CH3NH2 adsorbate on Mo(110) by RPBE//rev-vdW-DF2 (remark: the same calculation in rev-vdW-DF2 missed its lab check) -> adsorption energy E_ads (negative = bound) -0.66 eV, formation energy E_f with respect to gaseous CH4, NH3 and H2 0.51 eV
zircon-type hafnium silicate, P atom occupying a Si lattice site, charge 0, spin 1/2, about C2 symmetry, nucleus: O with 1 P at 1.60 Å and 2 Hf at 2.22 to 2.30 Å, 1.6 Å from the atom with the most spin, mean of 2 alike by PBEsol on HSE06 geometries (remark: this charge is never the stable one) -> ¹⁷O hyperfine coupling (A_xx + A_yy + A_zz)/3 -19.8 MHz, uniaxial hyperfine constant b of the oxygen-17 nucleus (A∥ = a + 2b) -4.09 MHz, C_Q(¹⁷O) -5.51 MHz, N↑ − N↓ in the atom's Voronoi cell 0.028 electrons
an isolated pair of neutral Nb and La atoms, lowest electronic state found, head-on collision, by centre-of-mass energy by scalar-relativistic MP2 (remark: not checked against measurements; far from CCSD(T), as second order isn't enough) -> apsis of the collision at 3 eV 1.774 Å, apsis of the collision at 10 eV 1.654 Å
hexagonal gallium nitride, vacant Ga site, M_tot = 1 μ_B at q = -2, M_tot = 0 μ_B at q = -3 by DD-r2SCAN -> (3−/2−) thermodynamic transition level above the valence band edge 2.50 eV, (3−/2−) thermodynamic transition level below the conduction band edge 1.19 eV
amorphous Si3N4 film surface with NH2 and NH site densities of 4.3 and 4.3 nm⁻², respectively, reaction N-H* + TiBr4 → N-TiBr3* + HBr, cell footprint 1.16 nm², gas pressure set to 10 Pa by transition-state theory on r2SCAN+rVV10 (remark: this method missed its lab check on sticking probabilities; includes a surface proton's move; its edge-sharing tetrahedra may be unusually reactive; one patch of a glass that a learned potential made; the adsorbed by-product has given its proton to another atom; the saddle may be that of another motion; the slab has a lower form) -> lg(r_net / s⁻¹) per site, competing pathways excluded, T = 150 °C -0.8, lg(r_net / s⁻¹) per site, competing pathways excluded, T = 250 °C 1.9, lg(r_net / s⁻¹) per site, competing pathways excluded, T = 350 °C 3.1, lg(r_net / s⁻¹) per site, competing pathways excluded, T = 450 °C 2.7
AlAu [#11], single Au self-diffusion hop by the vacancy mechanism, Au(2e, NN Al at 2.61 Å) → equivalent site, 2.96 Å hop, fractional displacement (0.38, -0.5, 0.04), cell angle β = 92° by RPBE + a wind-force scattering model (remark: the same calculation in r2SCAN missed its lab check) -> electromigration wind-force coefficient K, Z*_wind × ρ, with j parallel to the jump vector (negative = force in the direction of electron flow) -255 μΩ cm
H2 adsorbed on the clean W(110) surface, molecularly adsorbed at 0.88 per nm² by rev-vdW-DF2 (remark: the same calculation in r2SCAN+rVV10 missed its lab check; partly dissociated, with a bond stretched by over 18%; at best metastable, as a reacted form is lower in r2SCAN+rVV10) -> adsorption energy (negative if bound) -0.43 eV
the reaction SiClF2* → SiClF* + F* on Si-terminated hexagonal MoSi2(10-11) by RPBE//rev-vdW-DF2 (remark: not checked against measurements) -> ΔE of reaction with adsorbates at infinite separation -0.17 eV
F on O's site in amorphous In-Ga-Zn oxide (In:Ga:Zn = 2:1:3), charge -1, as a fluoride ion, with two electrons trapped near it, with F bonded to In at 2.15 Å, In at 2.22 Å, In at 2.45 Å by DFT (r2SCAN) (remark: a learned potential made the glass; in a larger cell the conduction band may take its electrons) -> highest harmonic wavenumber of the defect with the host atoms frozen 400 1/cm, net Bader charge of that fluorine atom -0.81 e
PCl3 on the bare RuAl(110) surface, molecularly adsorbed at 1.00 per nm² by r2SCAN+rVV10 (remark: at best metastable, as a reacted form is lower in r2SCAN+rVV10) -> shortest interfacial Cl-Ru bond, adsorbate Cl to substrate Ru 2.46 Å, shortest interfacial P-Ru bond, adsorbate P to substrate Ru 2.14 Å, largest change in P–Cl bond distance upon adsorption 0.191 Å
MgO [Fm-3m], interstitial Au, with the pure elements as reservoirs by hybrid DFT (HSE06) (remark: a lower state may be missing; not checked against measurements) -> charge-state -1 formation energy (E_F at the VB maximum) 17.86 eV
pseudomorphic silver on titanium (0001) by r2SCAN+rVV10 (remark: this method missed its lab check on wetting; the slab's magnetism may be an artefact) -> per-atom energy of deposited monolayer 1 relative to the unstrained bulk metal (negative if the film wets the substrate) -0.36 eV, formation energy per atom of monolayer 2 relative to the unstrained bulk metal -0.03 eV, formation energy per atom of monolayer 3 relative to the unstrained bulk metal 0.06 eV, first-monolayer wetting energy per unit area relative to the bulk metal (negative = wetting) -0.79 J/m^2, E_b per atom at 1 ML vs. free atoms (positive = bound) 3.54 eV, energy per atom to bury the first monolayer beneath the top substrate layer 0.86 eV
silicon carbide (SiC) [#186], silicon recoil atom, polytype 4H, site: one of the inequivalent positions, coordination: 4 C, cell: 192 atoms at 0 K, recoil direction: [0.83 -1 0.17 -0.06], angle to bonded-neighbor direction: 51°, impact parameter: 0.6 Å to C lying 3.6 Å ahead by r2SCAN molecular dynamics -> greatest distance of the primary recoil atom from its original site for an initial kinetic energy of 11.9 eV 1.51 Å, greatest distance of the primary recoil atom from its original site for an initial kinetic energy of 14.3 eV 1.69 Å, greatest distance of the primary recoil atom from its original site for an initial kinetic energy of 17.2 eV 1.86 Å, greatest distance of the primary recoil atom from its original site for an initial kinetic energy of 20.6 eV 2.01 Å, greatest distance of the primary recoil atom from its original site for an initial kinetic energy of 24.8 eV 2.15 Å, greatest distance of the primary recoil atom from its original site for an initial kinetic energy of 29.7 eV 2.29 Å
Ga dangling bond back-bonded to three N atoms near the interface of SiO2 on the polar faces of Al0.25Ga0.75N, 0.6 Å into the Al0.25Ga0.75N from interface 1, the metal face, (0001), of Al0.25Ga0.75N against SiO2, total charge 0, reaction: among the atoms of Ga• + HF, a step that breaks O-H and forms O-H by RPBE (remark: one path at one site in one model; not checked against measurements) -> final-state energy on the reaction path, measured from the unreacted neutral dangling bond and isolated HF 0.34 eV, reaction energy referenced to isolated reactants, with the products fully separated 1.08 eV
gas-phase reaction ZrCl4(OMe2) → ZrCl4 + Me2O by a collision-limit estimate on r2SCAN-D4//PBE0-D3(BJ) (remark: not checked against measurements) -> upper-limit estimate of log10(k_∞ / s⁻¹) at T = 200 °C 10.4, upper-limit estimate of log10(k_∞ / s⁻¹) at T = 300 °C 11.6, upper-limit estimate of log10(k_∞ / s⁻¹) at T = 400 °C 12.5
bare Ru(0001), reaction Ru(chd)(CO)3 → Ru(chd)(CO)2* + CO* (Ru(chd)(CO)3 = tricarbonyl(1,3-cyclohexadiene)ruthenium) at a full inhibitor layer of butanethiol (bound by BuSH → C4H9S* + ½ H2; 5.7 per nm²), less one molecule per cell,, 1.57 nm² cell, gas at 10 Pa by transition-state theory on optB88-vdW//r2SCAN+rVV10 (remark: not checked against measurements; from a constrained structure, not a true saddle; other bonds change too; the inhibitors move aside, over an unknown barrier; the top may be a constrained point on the way into the layer; with estimated vibrations) -> lg(r_net / s⁻¹) per site, competing pathways excluded, T = 150 °C -13.6, lg(r_net / s⁻¹) per site, competing pathways excluded, T = 250 °C -11.7, lg(r_net / s⁻¹) per site, competing pathways excluded, T = 350 °C -10.4
amorphous Al2O3 with 7.2 OH/nm², reaction O-H* + APTES → O-Si(OEt)2(C3H8N)* + EtOH (APTES = (3-aminopropyl)triethoxysilane), cell footprint 1.11 nm², gas pressure set to 10 Pa by transition-state theory on ωB97M-V//r2SCAN+rVV10 (remark: r2SCAN+rVV10 missed its lab check on sticking probabilities; crowded by its periodic images; one patch of a glass that a learned potential made; the slab has a lower form) -> lg(r_net / s⁻¹) per site, competing pathways excluded, T = 150 °C -3.4, lg(r_net / s⁻¹) per site, competing pathways excluded, T = 250 °C -0.5, lg(r_net / s⁻¹) per site, competing pathways excluded, T = 350 °C 1.5, lg(r_net / s⁻¹) per site, competing pathways excluded, T = 450 °C 1.6
bare amorphous InGaZnO4 substrate, surface Zn atom (bonded to 3 O; 1.9 Å below the surface's top heavy atom; one of 2 alike) by r2SCAN ΔSCF on r2SCAN+rVV10 geometries (remark: its lab check passed, but had no case like this; one small patch, and a learned potential made the glass) -> Zn 2p3/2 core-level shift with respect to the substrate line 0.98 eV, Zn 2p3/2 BE shift from the substrate line (initial-state part only) 0.88 eV, final-state contribution to the Zn 2p3/2 core-level shift relative to the substrate peak 0.10 eV
Ge(100)-(2×1) with one SH and one H on each dimer, all SH on the same side of the dimer row, etch step (*Ge)2(*GeH)Ge(SH) + HF(g) + HF(g) → (*Ge)2(*GeH)GeF + HF(g) + H2S(g) (HF replacing SH, with a second HF as the proton's relay), at a site where one Ge atom starts bonded to S at 2.26, Ge at 2.45, Ge at 2.46, Ge at 2.50 Å, 1.28 nm² cell by ωB97M-V//r2SCAN+rVV10 with a CCSD(T) cluster correction (remark: r2SCAN+rVV10 missed its lab check on barriers) -> activation energy E_a, referenced to the adsorbed state 1.06 eV, relative energy of the transition state, with the separated reactants as zero 0.39 eV, reverse barrier height referenced to the adsorbed products 0.83 eV, overall barrier including desorption (largest rise from any state to a later one) 1.06 eV
diamond (carbon), vacancy, charge -2, spin 1, about C3v symmetry, nucleus: C with 4 C at 1.53 to 1.55 Å, 2.44 Å from the atom with the most spin, mean of 3 alike by DD-PBE0 on HSE06 geometries -> A_iso(¹³C) 14.0 MHz, dipolar part of the ¹³C hyperfine interaction, (A∥ − A_iso)/2 1.78 MHz, N↑ − N↓ in the atom's Voronoi cell 0.027 electrons
titanium disilicide (TiSi2) [#70], vacancy-mediated Hf diffusion, substitutional on the Ti site, paired with V_Ti, lattice parameters a < b < c by DFT (r2SCAN) (remark: not checked against measurements; an upper bound; activation energies built on it missed their lab check) -> activation energy for migration in the [011] direction 4.00 eV, upper bound on the barrier to 3D long-range migration, E_m 4.22 eV, highest transition-state energy among the impurity hops, referenced to the ground-state impurity–vacancy complex 3.88 eV
(11-23)[1-100] symmetric tilt grain boundary in AlB2-type TiB2 by DFT (r2SCAN) (remark: not checked against measurements) -> reversible work of separation into plain, relaxed crystal faces 4.35 J/m^2, ideal brittle fracture energy of the perfect lattice on the GB planes 7.59 J/m^2
the gas-phase reaction ZnH(NEtMe) → Zn(NEtMe) + H by a collision-limit estimate on PBE0-D3(BJ) (remark: not checked against measurements) -> upper-limit estimate of log10(k_∞ / s⁻¹) at T = 200 °C -19.3, upper-limit estimate of log10(k_∞ / s⁻¹) at T = 300 °C -13.0, upper-limit estimate of log10(k_∞ / s⁻¹) at T = 400 °C -8.5
L12 Al3Lu(111) with 8.3 O atoms per nm², deposited at random and annealed, averaged over 2 configurations, surface cell area 120 Å² by DFT (r2SCAN) (remark: not checked against measurements) -> fraction of reflected electrons with conserved in-plane wavevector 0.37, fraction of electron reflection that is interband 0.41
formation of the Cl⁺ fragment ion from gaseous RuCl(CO)3⁺ by neutral loss of Ru(CO)3 by ωB97M-V//ωB97X-D3(BJ) (remark: not checked against measurements) -> energy change on dissociation at 0 K 8.59 eV
the reaction CH3C(C)OH* → CH3C(C)O* + H* on Ir(111) by r2SCAN+rVV10//rev-vdW-DF2 (remark: not checked against measurements) -> ΔE of reaction with adsorbates at infinite separation 0.20 eV
single gas-phase pair of neutral Mg and Re atoms, lowest electronic state identified by scalar-relativistic r2SCAN -> splitting between the two lowest-energy electron configurations found (R = 0.4 Å) 0.44 eV, splitting between the two lowest-energy electron configurations found (R = 0.45 Å) 0.12 eV, splitting between the two lowest-energy electron configurations found (R = 0.5 Å) 0.40 eV, splitting between the two lowest-energy electron configurations found (R = 0.6 Å) 0.29 eV, splitting between the two lowest-energy electron configurations found (R = 0.7 Å) 0.61 eV, splitting between the two lowest-energy electron configurations found (R = 0.8 Å) 0.16 eV
hydrogen-covered silicon (001)-2×1 surface with its in-plane lattice parameter changed by −1.5%, reaction GeH4(g) + H* → GeH3* + H2(g) (exchange with a surface group; the molecule's Ge atom gives one of its own H atoms to the leaving group, and takes the surface's) at a surface Si atom, A = 2.29 nm² per surface cell by transition-state theory on HSE06-D3(BJ)//r2SCAN+rVV10 (remark: not checked against measurements; a lower path may exist) -> log10 r (r in s⁻¹ per free site), from the gas phase at 1 Torr and 400 °C -9.3, log10 r (r in s⁻¹ per free site), from the gas phase at 1 Torr and 600 °C -6.0, log10 r (r in s⁻¹ per free site), from the gas phase at 1 Torr and 800 °C -3.8, log10 r (r in s⁻¹ per free site), from the gas phase at 1 Torr and 1000 °C -2.3, log10 of the rate coefficient in s⁻¹ for crossing the barrier out of the adsorbed state at 400 °C -2.2, log10 of the rate coefficient in s⁻¹ for crossing the barrier out of the adsorbed state at 600 °C 1.4
Si-Si scission by HF(aq) (Si model cluster: Si(SiH3)2(OH)-SiH3), microsolvated by 4 extra waters, 1 mol/L etchant, associative route, not the most favorable path found by ωB97M-V/C-PCM//B3LYP-D4 (remark: this method missed its lab check) -> effective activation Gibbs energy at 25 °C (maximum rise above the lowest preceding minimum, reactants included) 106.3 kJ/mol
CoSi2 [Fm-3m], fluorite-type structure, in biaxial tension in (110), equal strains in the plane, free along its normal by DFT (r2SCAN) (remark: past the first instability in r2SCAN) -> effective elastic constant of the slowest sound wave at a biaxial strain of 6% 16.5 GPa, effective elastic constant of the slowest sound wave at a biaxial strain of 8% 30.8 GPa, effective elastic constant of the slowest sound wave at a biaxial strain of 13.5% -17.8 GPa
an isolated pair of neutral Cu and Os atoms, lowest electronic state found, head-on collision, by centre-of-mass energy by scalar-relativistic ωB97M-V (remark: not checked against measurements; lacks spin-orbit coupling, which matters here) -> apsis of the collision at 1 eV 1.879 Å, apsis of the collision at 3 eV 1.768 Å, apsis of the collision at 10 eV 1.570 Å, apsis of the collision at 30 eV 1.339 Å, apsis of the collision at 100 eV 1.086 Å
the reactant complex of the gas-phase protolysis MoOF4 + N2H4 → MoO(NH2NH)F3 + HF, singlet by ωB97X-D3(BJ) -> entropy minus the summed entropies of the isolated reactants, all at 1 bar and 298 K -152.6 J/(mol K), sum of Hirshfeld charges on the atoms of the first reactant -0.20 e